Calculated properties

We ran BEEF-vdW on the (11-20) surface of Co-Pt-Cu compound CoPt2Cu (R-3m) (13.4 Å thick layer) and found that its net spin moment is 0.6 μB per atom.
When BC3Co8 (C2/m) is calculated with DFT (PBEsol) (remark: doubtful: it relaxed to a cell whose proportions differ from the given one's by over 8%), the net spin moment is 0.1 μB per atom.